Computed values

With r2SCAN+SOC, we obtain for a neutral In vacancy in Mg3La3AuIn2 (space group P31m) (27-atom cell, from the pure elements) an E_f of 2.03 eV.